Compound, Symmetry, System, Functional, Remark, Result
GeIBr, P-3m1, 4 + 4 superlattice, r2SCAN+rVV10, -, calculated Eg 1.79 eV
GaInCu₂O₄, R-3m, 1 + 1 superlattice, SevenNet-0 (machine-learned potential), -, ΔEf -1.22 eV per atom
Ca2PdIrIn, Pmmm, 1 + 1 superlattice, GGA-PBEsol, -, ΔEf -0.57 eV per atom
Ga₂Co₂Mn₂TiZr, P-4m2, 1 + 1 superlattice, r²SCAN, doubtful: it includes the strain energy of another functional's geometry, ΔEf -0.24 eV per atom
Ni₂Co₂Fe, P4/m, 1 + 1 superlattice, PBEsol+DMFT, -, largest screened d-shell local moment in the paramagnetic phase 2.220 μ_B; maximum instantaneous local moment of a d shell 2.569 μ_B
ordered Fe₂In₀.₅Ga₀.₅, P-3m1, 1 + 1 superlattice, PET-OMat-S (machine-learned potential), -, C44 52.64 GPa; Poisson's ratio from the Hill-averaged bulk and shear moduli 0.322; longitudinal acoustic velocity (polycrystalline average) 4.864 km/s; polycrystalline shear wave velocity 2.494 km/s; Debye temperature from elastic constants 347.6 K
ZrRu2SiGe, Pmmn, 2 + 2 superlattice, PET-OMAD-S (machine-learned potential), -, arithmetic mean of the Voigt and Reuss shear moduli 60.57 GPa; polycrystalline Young's modulus (Hill) 162.9 GPa; Poisson's ratio from the Hill-averaged bulk and shear moduli 0.344; longitudinal acoustic velocity (polycrystalline average) 5.552 km/s; polycrystalline shear wave velocity 2.704 km/s; Debye temperature from elastic constants 360.4 K
ordered InSe₀.₅S₀.₅, P4/nmm, 2 + 2 superlattice, HSE, -, mean density of states in a window of roughly ±0.4 eV centred on EF 0.382 states/eV per atom
ZrHfSSe₃, Pm, -, r2SCAN0, -, median energy of optical transitions 5.826 eV
Co₂TiAsP, P3m1, 1 + 1 superlattice, HSE, doubtful: it includes the strain energy of another functional's geometry, ΔEf -0.46 eV per atom
ordered Hf₀.₅Ti₀.₅Pd₃, P4/mmm, 1 + 1 superlattice, PET-OMat-S (machine-learned potential), -, arithmetic mean of the Voigt and Reuss shear moduli 82.02 GPa; polycrystalline Young's modulus (Hill) 213.1 GPa; Poisson's ratio from the Hill-averaged bulk and shear moduli 0.299; longitudinal acoustic velocity (polycrystalline average) 4.984 km/s; polycrystalline shear wave velocity 2.670 km/s; Debye temperature from elastic constants 355.3 K
PtNiMo₂, Pmm2, 3 + 3 superlattice, r²SCAN, -, ΔEf -0.14 eV per atom